Within PBE+SOC, cubic ReO₃ (remark: doubtful) is found to have an electronic density of states near the Fermi level (within about 0.2 eV) of 0.224 states/eV per atom.